Computed values

Y5Ni2Bi (I4/mcm) was studied in r2SCAN, where its vibrational free energy (50 K) equals 19 meV/atom, its vibrational free energy (100 K) equals 12 meV/atom, its vibrational free energy (200 K) equals -15 meV/atom, its vibrational free energy (298 K) equals -55 meV/atom, its vibrational free energy (600 K) equals -220 meV/atom and its vibrational free energy (1000 K) equals -500 meV/atom.
chondrodite (Mg5Si2O8F2) was studied in r2SCAN, where its vibrational free energy (50 K) equals 82 meV/atom, its vibrational free energy (100 K) equals 82 meV/atom, its vibrational free energy (200 K) equals 77 meV/atom, its vibrational free energy (298 K) equals 65 meV/atom, its vibrational free energy (600 K) equals -3 meV/atom and its vibrational free energy (1000 K) equals -148 meV/atom.